When the C–Ga complex (C_O–Ga_Si) in alpha-quartz SiO2 (space group P3_221) (charge 0, spin 1/2, about C1 symmetry, nucleus: Ga with 2 O at 1.75 to 1.77 Å and 1 C at 1.89 Å, part of the defect, 1.89 Å from the atom with the most spin) is calculated with r2SCAN on HSE06 geometries (remark: the isotropic part lacks core polarization; in a test radical the isotropic part was over 25% off the all-electron value), the ⁶⁹Ga isotropic hyperfine coupling is -269 MHz and the ⁶⁹Ga anisotropic hyperfine parameter b (A∥ = a + 2b) is 6.17 MHz.